Simulation summary

We ran HSE06 ΔSCF on r²SCAN+rVV10 geometries on a C atom (bonded to O and 2 C) of intact adsorbed acetylacetone (enol) on hydroxylated monoclinic HfO$_{2}$(-111) surface (2.3 terminal OH/nm², 2.3 bridging OH/nm²) (coverage 0.76 × 10¹⁴ cm⁻²) (remark: its lab check passed, but had no case like this; at best metastable, as a reacted form is lower; a bond of the surface opens) and found that its C 1s core ionization energy (relative to the vacuum level of the surface with no adsorbate, calibrated using one experimental peak) is 291.27 eV.

We ran r²SCAN-D4//ωB97X-D3(BJ) on the gas-phase dissociative electron attachment e⁻ + Zr(NEtMe)3 → Zr(NEtMe)2 + NEtMe⁻ (remark: not checked against measurements; a ground state's spin is unsure) and found that its thermodynamic threshold (T = 0 K) is 3.15 eV.

When the P_Ti defect 1.0 Å beneath the Si-terminated (111) surface of C54-TiSi$_{2}$ (lattice parameters a < b < c, P moves off the lattice site on relaxation) is calculated with RPBE on rescaled rev-vdW-DF2 geometries (remark: the same calculation in rev-vdW-DF2 missed its lab check on pure metals; the clean surface is partly reconstructed; metastable, as the impurity lies lower away from the site), the formation energy of substitutional P at the Ti site relative to PH$_{3}$(g) − 3/2 H$_{2}$(g) and Ti(s) is 2.10 eV and the segregation energy ΔE$_{seg}$ referenced to a like site 4.7 Å beneath the surface (negative values favour this site) is -1.92 eV.

We ran hybrid DFT (HSE06) on a Si dangling bond (backed by three Si, a centre of the Pb family) with added F near the interface of SiO2 on Si0.75Ge0.25(110) strained to Si (0.8 Å into the Si0.75Ge0.25 from interface 2) (remark: one site in one model; shallow levels aren't counted; a lower structure may be missing) and found that its q (E$_{VBM}$ ≤ E$_{F}$ ≤ E$_{CBM}$, Si$_{0.75}$Ge$_{0.25}$) is 0.00 e.

When H$_{2}$O/GaP(110), clean surface (undissociated, 0.80 molecules/nm²) is calculated with r²SCAN+rVV10, the shortest O(adsorbate)-Ga(surface) bond length is 2.10 Å and the largest change in O-H bond length on adsorption is 0.020 Å.

When the aqueous cleavage of the Sc-O bond of Sc(OH)F(H2O)-OSc(OH)2(H2O) (a cluster model of Sc2O3) by HF (3 further explicit waters, etchant at 1 mol/L, a path on which the metal first binds the new group) is calculated with LC-ωPBE-D3(BJ)/SMD//B3LYP-D4 (remark: this method missed its lab check; the change with temperature is unreliable; the metal has fewer neighbors than in many solids, so may react far more easily than its film; the metal may hold too few waters; ωB97M-V's barriers on metals are below measured ones; forms with a further bridge, which can be much lower, were left out), the log10 of the per-bond transition state theory rate in s⁻¹ at 80 °C in 1 M etchant is 5.9.

We ran HSE06 on r²SCAN+rVV10 geometries on an isolated slab with 8 metal-atom layers built from bulk P21/c Hf$_{0.5}$Zr$_{0.5}$O$_{2}$ in the (001) orientation (Hf/Zr alternating plane by plane, lateral cell relaxed, areas of the unrelaxed cut, unpassivated) (remark: not checked against measurements; the k-mesh can miss a band edge) and found that its electron affinity from the bulk band edge for the surface with the higher vacuum level is 3.26 eV and its electron affinity χ of the lower-E$_{vac}$ face, referenced to the bulk conduction band minimum is 3.08 eV.

When the gas-phase dissociation Sn(iPr)(NMe2)⁺ → Sn(iPr)⁺ + NMe2 is calculated with ωB97M-V//ωB97X-D3(BJ) (remark: not checked against measurements), the reaction energy for dissociation at 0 K is 1.99 eV.

When Si-C bond breaking by F⁻ in the water-solvated SiF$_{3}$-CH$_{3}$ cluster model of a low-dielectric-constant organosilicate (no further explicit waters, etchant at 1 mol/L, associative path) is calculated with PBE0-D3(BJ)/SMD//B3LYP-D4 (remark: this method missed its lab check; no saddle was found, so a constrained structure stands in for it; with so few waters the separated reactants lie too high, so the etchant seems too reactive), the Gibbs energy of the second transition state relative to the separated reactants (Si-C breaks, 25 °C) is 169.3 kJ/mol.

When vacancy-mediated Ti diffusion on the Ru sublattice in hcp Ru [P6$_{3}$/mmc, No. 194] (path: the lowest for long-range travel) is calculated with DFT (PBEsol), the activation barrier for hopping is 2.33 eV.

We ran DFT-LDA on B3-type GaN with cation-site occupancies of 16.7% Ca and 16.7% Ge (zero pressure, one Ga$_{32}$Ca$_{8}$Ge$_{8}$N$_{48}$ SQS) (remark: not checked against measurements) and found that its unit-cell parameter a is 4.562 Å.

When the reaction MoOF4 → MoOF3* + F* (opening one of the surface's Si-O bonds) on amorphous SiO$_{2}$ with a methylated surface, used as a model of SiOCH, having 2.8 Si-CH$_{3}$ and 1.4 OH per square nanometer (in-plane cell area 1.45 nm²) is calculated with optB88-vdW//r²SCAN+rVV10 (remark: not checked against measurements; one patch of a glass that a learned potential made; the slab may have a lower form), the reaction energy to the adsorbed products, relative to the separated reactants is -0.11 eV.

We ran HSE06+rVV10 on r²SCAN+rVV10 geometries on one Al atom adsorbed on 6% biaxially tensile-strained free-standing pristine monolayer h-BN (remark: the same calculation in r2SCAN+rVV10 missed its lab check) and found that its E$_{sheet}$ + E$_{free}$ atom − E$_{sheet}$+atom at the most stable site is 0.50 eV and its energy at the penetration transition state, referenced to the free atom is 2.26 eV.

We ran DFT (r2SCAN) on cleavage through a sheet of interstitial He in the (111) plane of Al [Fm-3m] (3.63 He per nm² or 1 per 4 primitive cells of the plane, neutral cell, cut between atomic planes 2.30 Å apart, with He on the relaxed surface after cleaving) (remark: the height means little; the guest has left the surface) and found that its He height above the topmost host atom is 5.26 Å.

When the reaction step Ta(CH$_{3}$O)(NH)(ad) → Ta(CH$_{3}$OH)N(ad) over ε-TaN(10-11) with nitrogen termination is calculated with optB88-vdW//rev-vdW-DF2 (remark: this method puts whole depositions too far uphill), the surface reaction energy ΔE, each adsorbate in its own cell is 1.27 eV.

When an As dangling bond (backed by one As, one Ga and one In) near the interface of Al2O3 on As-terminated In0.5Ga0.5As(001) (1.4 Å into the In0.5Ga0.5As from interface 2, the lower As-terminated (001) face of In0.5Ga0.5As against Al2O3, total charge 0, reaction: As• + NH3 → As-NH2 + H) is calculated with hybrid DFT (HSE06) (remark: one path at one site in one model; the bonds that change differ from those named; the released atom ends up bonded, not free; not checked against measurements), the initial-state energy relative to the isolated neutral dangling bond and gas-phase NH$_{3}$ is -0.76 eV and the saddle-point energy relative to the neutral dangling bond and NH$_{3}$ at infinite separation is 0.20 eV.